Q: What does DFT-r2SCAN give for a (210)-oriented antiperovskite BiCa3N surface (Pm-3m) (top layer half a layer of CaBi, then Ca2N)?
A: The surface energy is 1.06 J/m².

Task: estimate the r2SCAN+rVV10 with HSE06 band edges result for H at an interstitial site (H_{i}) in Te2Se (P63mc) (remark: further charges may be stable).
Answer: transition level above valence band (+1/-1) 0.78 eV and transition level below conduction band (+1/-1) 0.02 eV

Q: What does DFT-r2SCAN give for the S-Ca pair (S_{N}–Ca_{Al}) in AlN?
A: The transition level above valence band (+2/+1) is -0.23 eV and the transition level above valence band (+1/0) is 0.36 eV.

Q: What does DFT-HSE06 give for Pb on Bi's site in CaBi2O4 (C2/m) (remark: further charges may be stable)?
A: The transition level above valence band (+1/-1) is 0.97 eV and the transition level below conduction band (+1/-1) is 1.94 eV.

Q: What does PBE0 give for the N-Cl pair (N_{O}–Cl_{O}) in beta-Ga2O3 (remark: Cl_O–N_O(+4) may not be converged)?
A: The transition level above valence band (+4/+2) is 0.77 eV.

Q: What does DFT-HSE06 give for the (010) surface of IrSb2 (P21/c) (ending in Sb over Ir, from the bulk band edges)?
A: The ionization potential is 5.16 eV.

Q: What does r2SCAN+rVV10 give for a (0001)-oriented TmRbS2 surface (R-3m) (top layer half a layer of Rb, then S) (remark: The ionisation energy lies outside the usual range, so it may be wrong)?
A: The tensile surface stress averaged over directions is 0.0 N/m.

Q: What does DFT-HSE06 give for Mg on Ga's site next to a vacancy of Ga in zinc-blende GaAs (F-43m) (remark: Mg_Ga–v_Ga(0) can rearrange into a lower defect; the host may rearrange around Mg_Ga–v_Ga(0); Mg_Ga–v_Ga can rearrange into a lower defect)?
A: The transition level above valence band (0/-2) is 0.53 eV and the transition level below conduction band (0/-2) is 0.82 eV.

Task: estimate the DFT-r2SCAN result for a (10-10)-oriented CuNdSi surface (P63/mmc) (top layer CuSi, then CuSi and, on the other side, top layer 2 Nd, then CuSi).
Answer: mean surface energy 1.78 J/m² and mean tensile surface stress averaged over directions 1.1 N/m

Task: estimate the DFT-r2SCAN result for a (111)-oriented TaH surface (Cccm) (top layer H, then 2 Ta).
Answer: outer atoms move out from slab middle (H) 0.13 Å

Task: estimate the r2SCAN with HSE06 band edges result for S on N's site in Ca5Si2N6 (C2/m) (site 4i at 0.36 0 0.07).
Answer: zero phonon line (hole capture at charge -1) 2.08 eV, relaxation energy (hole capture at charge -1) 1.09 eV, mean phonon energy (hole capture at charge -1) 54 meV, classical barrier to nonradiative capture (hole capture at charge -1) 0.23 eV, emission peak if radiative (hole capture at charge -1) 0.99 eV and emission width at 300 K (hole capture at charge -1) 0.65 eV

Task: estimate the DFT-r2SCAN result for Ca6TaO8 (Fm-3m).
Answer: energy of formation -3.15 eV per atom